A configurationally random alloy of Ba₂LaRu₀.₂₅Bi₀.₇₅O₆ [P-1, No. 2] was studied in HSE, where its calculated bandgap equals 3.15 eV.